Computed values

Crystal; Space group; System; Functional; Result
RbTl2USe4; P2/m, monoclinic; -; r2SCAN+rVV10; "electron density of states mass 11 m_e; effective density of conduction states at 300 K 9.2e+20 per cm³; distance to the next conduction band of its spin 0.00 eV; hole mass 1.3 m_e; hole density of states mass 1.8 m_e; effective density of valence states at 300 K 6.3e+19 per cm³"
AgBeCl3; P21/c; -; r2SCAN+rVV10; "mean Bader charge (Ag) 0.62 e; mean Bader charge (Be) 1.72 e; mean Bader charge (Cl) -0.78 e"
Rh3Ir7; C2/m; -; r2SCAN; "mean Bader charge (Rh) 0.13 e; mean Bader charge (Ir) -0.06 e"
Ca4MgAg; P4/mmm, tetragonal; -; r2SCAN; "mean Bader basin volume (Ca) 21.1 Å³; mean Bader basin volume (Mg) 63.9 Å³; mean Bader basin volume (Ag) 49.4 Å³"
BaCoOsO6; P312; 189Os Mössbauer spectrum; r2SCAN; isomer shift against a source of ¹⁸⁹Ir (Os) -1.64 mm/s
Ag2ZrTeO6; Fm-3m, cubic; -; r2SCAN; volume 12.6 Å³ per atom
CsHgPO4; Pnma; -; r2SCAN; "nearest neighbours (P–O) 1.53 Å; nearest neighbours (Hg–O) 2.06 Å; nearest neighbours (Cs–O) 3.08 Å"
Hf2Pd3Cu2; C2/m; -; r2SCAN; resistivity times mean free path along worst axis 26.6 ×10⁻¹⁶ Ω m²
La8IrAg2; C2/m, monoclinic; 193Ir Mössbauer spectrum; r2SCAN; isomer shift against Ir metal (Ir) 2.44 mm/s
Sc(NH3)Br3; P-1, triclinic; -; r2SCAN+rVV10; bulk modulus 14 GPa
Ag2Ta2O7; Fd-3m, cubic; -; r2SCAN; states at Fermi level with spin-orbit coupling 0.33 per eV per atom
Pt(NH3)2(NO2)2; C2/m, monoclinic; -; r2SCAN+rVV10; "electron density of states mass 2.6 m_e; effective density of conduction states at 300 K 1.1e+20 per cm³; distance to the next conduction band 1.16 eV; hole mass 3.4 m_e; hole density of states mass 5.1 m_e; effective density of valence states at 300 K 2.8e+20 per cm³"